DFT results

Calculations on substitutional Ge on the P site (GeP) in wurtzite BP (P63mc) (1/18 substitution) with DFT (LDA) (remark: doubtful: it includes the strain energy of another functional's geometry) yield a ΔE_sub of 2.07 eV. With MACE-MPA-0+D3(BJ) (machine-learned potential), we obtain for Hf substituting for Sc in ScAgP2S6 (P-31c) (1 in 4) a ΔE_sub of 0.71 eV. Calculations on Sb substituting for Ge (site 2 of 5) in Sn2Si3Ge5 (Cm) (1 in 15) with DFT-PBEsol (remark: doubtful) yield a ΔE_sub of 0.57 eV. With DFT (LDA), we obtain for substitutional Ge on the Sb site (GeSb) in half-Heusler MgAgSb (1/8 substitution) (remark: doubtful) a ΔE_sub of 0.42 eV. Calculations on substitutional Al on the Si site (AlSi) (site 4 of 4) in C5 Si4 Sn1 (R3m) (1/16 substitution) with PET-MAD-S 1.6 (machine-learned potential) yield a ΔE_sub of 0.72 eV. Calculations on substitutional Si on the Bi site (SiBi) in Bi1 Sb1 Te3 (R3m) (1/7 substitution) with PET-OMat-S+D3(BJ) (machine-learned potential) yield a ΔE_sub of 0.81 eV. Calculations on substitutional Cs on the K site (CsK) in Bi1 F6 K1 (Ia-3) (1/4 substitution) with DFT (LDA) yield a ΔE_sub of 0.05 eV. Calculations on Pb substituting for In in 2H-AgInO2 (P63/mmc) (1 in 8) with RPBE (remark: doubtful: it includes the strain energy of another functional's geometry) yield a ΔE_sub of 1.74 eV. With PBE+D3(BJ), we obtain for substitutional Pb on the Ga site (PbGa) (site 1 of 2) in ε-GaTe (1/16 substitution) a ΔE_sub of 1.31 eV. With DFT-PBE, we obtain for substitutional Zn on the Co site (ZnCo) in Co1 Li2 Mn1 P2 (P-4m2) (1/8 substitution) a ΔE_sub of 1.32 eV. With MACE-MPA-0 (machine-learned potential), we obtain for substitutional In on the Si site (InSi) (site 1 of 2) in Hf1 O8 Si2 Zr1 (I-4) (1/4 substitution) a ΔE_sub of 5.73 eV. Calculations on substitutional C on the B site (CB) in AlB2-type YB2 (P6/mmm) (1/16 substitution) with DFT-PBEsol (remark: doubtful) yield a ΔE_sub of 0.47 eV. Calculations on Mo substituting for Ta in TaNbCo6 (Fm-3m) (1 in 4) with r²SCAN+rVV10 (remark: doubtful: it includes the strain energy of another functional's geometry) yield a ΔE_sub of 0.93 eV. With DFT (LDA), we obtain for a B atom occupying a Zn lattice site (site 2 of 3) in MgCd2Zn3O6 (P3m1, no. 156) (1 of 9 replaced) (remark: doubtful: it includes the strain energy of another functional's geometry) a ΔE_sub of -1.22 eV. Calculations on Pb substituting for Al (site 2 of 2) in Al2GaP3 (P3m1) (1 in 8) with revPBE+D3 (remark: doubtful: it includes the strain energy of another functional's geometry) yield a ΔE_sub of 2.55 eV. With DFT-r2SCAN, we obtain for substitutional Al on the Co site (AlCo) in rutile-type CoF2 (-1.6% (001) epitaxial strain, dopant fraction 1/8) (remark: doubtful: it includes the strain energy of another functional's geometry) a ΔE_sub of -3.99 eV.